Sc2Ni6B [Fm-3m], (111) surface, 8.6 Å film / r2SCAN meta-GGA / N(E) within ~0.2 eV of E_F 0.340 states/eV per atom
TiZrSi [I4/mmm], (001) surface, 22.0 Å film / r2SCAN+SOC / N(E) within ~0.2 eV of E_F 1.005 states/eV per atom
NiV [P4/mmm], (110) surface, 5.3 Å film / DFT (PBEsol) / N(E) within ~0.2 eV of E_F 1.086 states/eV per atom
Sb3Se4 [C2/m], sheet, 1 layer / DFT-LDA (remark: doubtful: the cells may differ in a second way, such as a distortion that only some of them made, so their differences needn't come from the stated change) / N(E) within ~0.2 eV of E_F 0.221 states/eV per atom
InZnScMg [F-43m], (110) surface, 21.6 Å film / r2SCAN meta-GGA (remark: doubtful) / N(E) within ~0.2 eV of E_F 0.374 states/eV per atom
Pt8Pd [I4/mmm] / HSE06 hybrid DFT / N(E) within ~0.2 eV of E_F 1.374 states/eV per atom
Y3Ge2 [P4/mbm] / r2SCAN meta-GGA / N(E) within ~0.2 eV of E_F 0.810 states/eV per atom
InRuZr [Cmcm] / OFR2 / N(E) within ~0.2 eV of E_F 0.689 states/eV per atom
ZnCuHf [P-6m2] / TASK / N(E) within ~0.2 eV of E_F 0.616 states/eV per atom / Fermi-surface average of v_F 5.408 10⁵ m/s
TlHg [Pm-3m], (110) surface, 10.6 Å film / SG4 (remark: doubtful) / N(E) within ~0.2 eV of E_F 0.466 states/eV per atom
ZnRh2Mg2 [P4/mbm], (100) surface, 12.9 Å film / r2SCAN+D3(BJ)-ATM (remark: doubtful) / N(E) within ~0.2 eV of E_F 0.330 states/eV per atom
In3Ga2Te5 [I4/mmm], (110) surface, 9.1 Å film / DFT-LDA (remark: doubtful) / N(E) within ~0.2 eV of E_F 0.470 states/eV per atom
CuHf3 [P4/mmm], (110) surface, 8.8 Å film / MS-PBEl (remark: doubtful) / N(E) within ~0.2 eV of E_F 1.202 states/eV per atom
In2Hf6N [P-3m1] / DFT-LDA / N(E) within ~0.2 eV of E_F 1.020 states/eV per atom
Ca3Sr2Ba4 [C2/m], (010) surface, 9.3 Å film / r2SCAN+rVV10 / N(E) within ~0.2 eV of E_F 1.612 states/eV per atom
PtCaSiGe2 [I4mm], (100) surface, 4.4 Å film / r2SCAN meta-GGA / N(E) within ~0.2 eV of E_F 0.657 states/eV per atom
FeTaTi2 [P4/mmm], (110) surface, 10.5 Å film / r2SCAN+rVV10 / N(E) within ~0.2 eV of E_F 0.839 states/eV per atom
LaPb [I41/amd], (001) surface, 22.1 Å film / DFT-LDA / N(E) within ~0.2 eV of E_F 0.658 states/eV per atom
LaNi2BiSb [P4/nmm], (100) surface, 6.8 Å film / r2SCAN meta-GGA / N(E) within ~0.2 eV of E_F 0.728 states/eV per atom
Pd4Cr, (001)-oriented slab, about 8 Å thick, with V for the outermost Cr / DFT (PBEsol) (remark: doubtful) / N(E) within ~0.2 eV of E_F 1.164 states/eV per atom / DOS spin polarization near E_F 8.52 % / largest atomic spin magnetic moment 3.043 μB
InCuPd2 [P3m1] / r2SCAN meta-GGA / N(E) within ~0.2 eV of E_F 0.423 states/eV per atom / Fermi-surface average of v_F 6.115 10⁵ m/s
ε1-Cu3Ge [Pmmn], (100) surface, 6.2 Å film / WC / N(E) within ~0.2 eV of E_F 0.391 states/eV per atom
Mn2AsSb [P-6m2], (11-20) surface, 3.7 Å film / PBEsol+SOC / N(E) within ~0.2 eV of E_F 0.673 states/eV per atom / largest atomic spin magnetic moment 3.434 μB / highest atom-resolved orbital moment m_L in absolute value 0.023 μB
Ga4RhSc5 [P4/mmm] / HSE12 (remark: doubtful) / N(E) within ~0.2 eV of E_F 0.297 states/eV per atom
Pd4PtTa2 [C2/m] / r2SCAN+rVV10+SOC / N(E) within ~0.2 eV of E_F 0.485 states/eV per atom
ZnSn2Bi [R3m], (11-20) surface, 8.7 Å film / DFT-LDA (remark: doubtful) / N(E) within ~0.2 eV of E_F 0.438 states/eV per atom
Cu4ScLa [P6/mmm], (10-10) surface, 14.6 Å film / HISS / N(E) within ~0.2 eV of E_F 0.477 states/eV per atom
L12 Fe3Ge, (111) surface, 4.2 Å film / DFT (PBEsol) / N(E) within ~0.2 eV of E_F 1.209 states/eV per atom / largest atomic spin magnetic moment 2.275 μB
Zn3HfMg2 [P4/mmm] / HSE06 hybrid DFT / N(E) within ~0.2 eV of E_F 0.310 states/eV per atom
TiCoNiCu, (110) film, about 8 Å thick, with Mo for the outermost Cu / HSE06 hybrid DFT / N(E) within ~0.2 eV of E_F 0.557 states/eV per atom
AuPd2Ca3 [Cmmm], (010) surface, 14.8 Å film / HSE06 hybrid DFT (remark: doubtful) / N(E) within ~0.2 eV of E_F 0.312 states/eV per atom
Au6Sr2Ba [P6/mmm], (10-10) surface, 14.2 Å film / DFT (PBEsol) (remark: doubtful) / N(E) within ~0.2 eV of E_F 0.278 states/eV per atom